bare TiN(100) surface, full inhibitor layer of p-toluidine (bound by toluidine → C7H8N* + ½ H2), A = 1.78 nm², θ = 5.6 molecules nm⁻²; r2SCAN+rVV10; largest opening diameter after removal of the most weakly bound molecule: 1.4 Å; van der Waals surface coverage: 1; largest opening diameter: 0.0 Å; mean thickness of the molecular layer, from the surface to each molecule's top atom: 7.7 Å
wurtzite ZnO(0001) surface hydroxylated with 5.6 OH/nm² at bridging sites, tricarbonyl(2,3-dimethylbutadiene)ruthenium adsorbed, in-plane cell area 1.08 nm², pressure of the gas 10 Pa; transition-state theory on ωB97M-V//r2SCAN+rVV10 (remark: not checked against measurements; a lower, reacted state exists; the polar slab has an unscreened field); log10 θ<sub>eq</sub> of the intact molecule at 250 °C, neglecting reactions: -6.7
methylated a-SiO<sub>2</sub> (SiOCH model) with 2.8 Si-CH<sub>3</sub> and 1.4 OH per nm², reaction [C2H3O2]* + Ru(C6H6)(chd) → [C2H3O2]Ru(C6H6)* + chd (Ru(C6H6)(chd) = (benzene)(1,3-cyclohexadiene)ruthenium) at a full inhibitor layer of acetic acid (bound by AcOH + OH* → C2H3O2* + H2O; 0.7 per nm²), in-plane cell area 1.45 nm², pressure of the gas 10 Pa; transition-state theory on ωB97M-V//r2SCAN+rVV10 (remark: not checked against measurements; from a constrained structure, not a true saddle; one patch of a glass that a learned potential made; the products lie above the transition state; the separated products may be too high; the slab may have a lower form; with estimated vibrations); log10 of the site-normalized net reaction rate in s⁻¹ at 150 °C, with competing channels neglected: -35.6; log10 of the site-normalized net reaction rate in s⁻¹ at 250 °C, with competing channels neglected: -28.8
pristine Ru(0001), tricarbonyl(trimethylenemethane)ruthenium adsorbed on a full inhibitor layer of (dimethylamino)dimethyl(octyl)silane (bound by SiMe2(nOct)(NMe2) → SiC12H28N* + ½ H2; 1.9 per nm²), in-plane cell area 1.57 nm², pressure of the gas 10 Pa; transition-state theory on rev-vdW-DF2//r2SCAN+rVV10 (remark: not checked against measurements; it binds more strongly between the inhibitors; with estimated vibrations); log10 θ<sub>eq</sub> of the intact molecule at 250 °C, neglecting reactions: -6.5